Simulation summary

| Compound | Space group | Case | Theory | Remark | Distance from the K atom to its nearest neighbour, N (charge +3) [Å] | Displacement of the K atom from the lattice site (charge +3) [Å] | Distance from the K atom to its nearest neighbour, N (charge +1) [Å] | Displacement of the K atom from the lattice site (charge +1) [Å] | Distance from the K atom to its nearest neighbour, N (charge 0) [Å] | Displacement of the K atom from the lattice site (charge 0) [Å] |
|---|---|---|---|---|---|---|---|---|---|---|
| wurtzite InN | P63mc | K on In's site | HSE06 | this charge state isn't settled | 2.49 | 0.81 | 2.49 | 0.10 | 2.50 | 0.10 |